{"formula": "K2PtAs2", "sg": "Cmcm", "case": "(100) facet, 12.6 Å thick film", "xc": "r2SCAN", "EA [eV]": 2.0}